Calculated properties

(11-20) In3P2Sb surface (space group P3m1), 8.6 Å thick film by GGA-PBEsol -> specific surface energy 0.49 J m⁻²
(100) TiZrSi2 surface (space group Pmn2_1), 5.5 Å thick film by GGA-PBEsol -> specific surface energy 2.08 J m⁻²